DFT results

formula & space group & case & theory & calculated direct gap Eg,dir [eV] \\
\hline
rhombohedral ZnSiN2 & R3m & -2.4% (0001) biaxial strain, out-of-plane dimension fixed & HSE06@PBE & 2.474 \\